formula, symmetry, theory, volume per atom [Å³ per atom]
YSc2InP, P4/mmm, SevenNet-l3i5 (machine-learned potential), 25
Cu2MgSrZn2, P-3m1, HSE06 hybrid DFT, 20